First-principles data

r2SCAN on r2SCAN+rVV10 geometries gives a Wulff-shaped particle of cubic (Fm-3m) HfO2 (bare, from bulk and surface energies alone) (remark: the same calculation in r2SCAN+rVV10 missed its lab check; rests on films that keep their phase only while their symmetry is held; rough under about 2 nm) an equivalent sphere diameter below which it is more stable than the monoclinic (P21/c) phase (at that phase's density) of 1.9 nm.
r2SCAN on r2SCAN+rVV10 geometries predicts that a Wulff-shaped particle of tetragonal (P42/nmc) Hf0.5Zr0.5O2 (bare, from bulk and surface energies alone) (remark: the same calculation in r2SCAN+rVV10 missed its lab check; rough under about 2 nm) has an equivalent sphere diameter below which it is more stable than the monoclinic (P21/c) phase (at that phase's density) of 1.0 nm.